1. amorphous HfO2 surface with an OH density of 6.7 nm⁻², reaction [C2H3O2]* + HfCp(OMe)3 → OMe* + [C2H3O2]Hf(C5H5)(OMe)2* (HfCp(OMe)3 = (cyclopentadienyl)trimethoxohafnium) at a full inhibitor layer of acetic acid (bound by AcOH + OH* → C2H3O2* + H2O; 6.7 per nm²), less one molecule per cell,, 1.19 nm² of surface per supercell: optB88-vdW//r2SCAN+rVV10 (remark: not checked against measurements; one patch of a glass that a learned potential made) reaction energy from the separated reactants to the adsorbed products -1.46 eV
2. amorphous SiO2 slab terminated by 4.1 F per nm², reaction MoOCl4 → MoOCl3* + Cl*, 1.45 nm² of surface per supercell: ωB97M-V//r2SCAN+rVV10 (remark: not checked against measurements; one patch of a glass that a learned potential made; the slab has a lower form) reaction energy from the separated reactants to the adsorbed products -1.02 eV
3. 0.50 ML O/W(110) in the (2×1) phase (3-fold hollow sites), reaction RuO4 → RuO3* + O*, 1.13 nm² of surface per supercell: rev-vdW-DF2//r2SCAN+rVV10 (remark: not checked against measurements; other bonds change too) reaction energy from the separated reactants to the adsorbed products -6.44 eV
4. pristine (100) surface of TiN, reaction RuO4 → RuO3* + O* at a full inhibitor layer of acetic acid (bound by AcOH → C2H3O2* + ½ H2; 5.6 per nm²), less one molecule per cell,, 1.78 nm² of surface per supercell: optB88-vdW//r2SCAN+rVV10 (remark: not checked against measurements; its electronic state is in doubt) reaction energy from the separated reactants to the adsorbed products -4.12 eV